Calculated properties

keithconnite (Pd20Te7), Pd-site Bi (Bi(Pd)) (site 3 of 4), 1 out of 20 by r2SCAN+SOC -> density of states within about 0.4 eV of the Fermi level 0.454 states/eV per atom
SrLa2SnO6 (#14) by BLYP -> computed widest gap near the Fermi level 1.836 eV, computed gap between filled and empty levels 1.836 eV
ZnTiN2 (#122), neutral Zn-on-N antisite defect (Zn(N)), 40 atoms per supercell by HSE06 -> computed widest gap near the Fermi level 1.960 eV, computed gap between filled and empty levels 0.000 eV
La2NiS (#63) by PBEsol (remark: doubtful: it relaxed to a cell whose proportions differ from the given one's by over 8%) -> density of states within about 0.4 eV of the Fermi level 0.768 states/eV per atom
SrYO (#12) by MACE-MPA-0 (machine-learned potential) -> volume 32.7 Å³/atom
MgSnP, film with its surfaces parallel to the (100) planes, thickness ≈ 9 Å, indices referred to the ordered cell, In substituted for the outermost Mg by rVV10 -> work function 4.46 eV
Sr2Cu3S2O3 (#44) by MACE-MPA-0 (machine-learned potential) -> formation energy -1.17 eV/atom
ordered In0.5Ga0.5Ag3 (#123) by MS-PBEl -> density of states within about 0.4 eV of the Fermi level 0.301 states/eV per atom